Calculated properties

When the (1 0 0) facet of orthorhombic Bi₂Se₃ (Pnma) (top layer Se, then Bi, from the bulk band edges) is calculated with r2SCAN+rVV10, the IP is 5.49 eV.

When the (1 0 1̄) facet of m-HfO₂ (top layer O, then Hf, from the bulk band edges) is calculated with HSE06, the IP is 7.54 eV.

When the (101) surface of Y2S3 (Pnma) (ending in S over S and YS, from the bulk band edges) is calculated with r²SCAN, the IP is 6.18 eV.

When the (0 1 1) facet of Mn₃P₂O₈ (P2₁/c) (top layer a half-occupied layer of O, then Mn, a half-occupied layer of O and P, from the bulk band edges) is calculated with r2SCAN+U, the IP is 6.39 eV.

We ran r²SCAN on the (011̄2) facet of RhGaO₃ (R3̄) (top layer 2 O, then Ga, from the bulk band edges) and found that its IP is 5.46 eV.

We ran r²SCAN on the (0 0 1) facet of Si₂BP (I4̄2d) (top layer a half-occupied layer of BP, then 2 Si, from the bulk band edges) and found that its IP is 5.26 eV.

When the (1 1 1) facet of MnCaF₆ (Fm3̄m) (top layer a half-occupied layer of Ca, then 3 F, from the bulk band edges) is calculated with HSE06, the IP is 10.54 eV.

When the (1 1 0) facet of HgAg₂SiS₄ (I4̄2m) (top layer a half-occupied layer of Ag, then S, from the bulk band edges) is calculated with r²SCAN, the IP is 6.29 eV.

When the (1 0 1) facet of AgBa₂TeO₆ (I4/m) (top layer O, then Ba, O and O, from the bulk band edges) is calculated with HSE06, the IP is 6.44 eV.

We ran HSE06 on the (0 0 1) facet of Fe₇Ca₂O₁₁ (C2/m) (top layer CaO, then O and Fe, from the bulk band edges) and found that its IP is 2.98 eV.

We ran r²SCAN on the (1 0 3) facet of MgCu₂SiSe₄ (I4̄2m) (top layer Cu, then Se, from the bulk band edges) and found that its IP is 5.14 eV.

We ran r2SCAN+U on the (121) surface of LaCrO3 (Pnma) (ending in 4 O over O, from the bulk band edges) and found that its IP is 5.48 eV.

We ran r²SCAN on the (10-10) surface of SrRhTeO6 (P312) (ending in half a plane of SrO2 over Te, from the bulk band edges) and found that its IP is 4.90 eV.

When the (1 0 1) facet of La₂N₂Se (C2/c) (top layer La, then N₂Se, from the bulk band edges) is calculated with HSE06, the IP is 2.72 eV.

We ran r²SCAN on the (1 0 0) facet of ZnSr₂AsN (P2₁/m) (top layer SrN, then Sr, from the bulk band edges) and found that its IP is 2.23 eV.

When the (10-12) surface of ScAlTeO6 (P-31c) (ending in 2 O over 2 O and AlTe, from the bulk band edges) is calculated with HSE06, the IP is 8.88 eV.

When the (0 0 1) facet of NbCrCa₂O₆ (P2₁/c) (top layer Ca₂O₂, then 2 O, from the bulk band edges) is calculated with r2SCAN+U, the IP is 3.70 eV.

When the (10-11) surface of Sr5(AsO4)3F (P63/m) (ending in half a plane of O over Sr, O, half a plane of O and SrAsO, from the bulk band edges) is calculated with HSE06, the IP is 7.10 eV.

We ran r2SCAN+U on the (110) surface of NbVF6 (P-1) (ending in F over F and F, from the bulk band edges) and found that its IP is 4.70 eV.

When the (0 0 1) facet of Tl₂CO₃ (C2/m) (top layer O, then Tl, from the bulk band edges) is calculated with r2SCAN+rVV10, the IP is 5.88 eV.

We ran r2SCAN+rVV10 on the (1 0 0) facet of ordered Cd₀.₅Zn₀.₅Se (Pnma) (top layer CdSe, then Zn, from the bulk band edges) and found that its IP is 6.10 eV.

When the (0 1 0) facet of CoSmO₃ perovskite (top layer a half-occupied layer of Co, then O, from the bulk band edges) is calculated with HSE06 (remark: 4f levels left out), the IP is 6.98 eV.

We ran HSE06 on the (0 1 0) facet of Ca₄GeN₄ (P1̄) (top layer Ca, then Ca and N, from the bulk band edges) (remark: The ionisation energy lies outside the usual range, so it may be wrong) and found that its IP is 1.95 eV.

We ran HSE06 on the (0001) facet of Ru₂BiO₆ (P3̄1m) (top layer a half-occupied layer of Bi, then 3 O, from the bulk band edges) and found that its IP is 4.42 eV.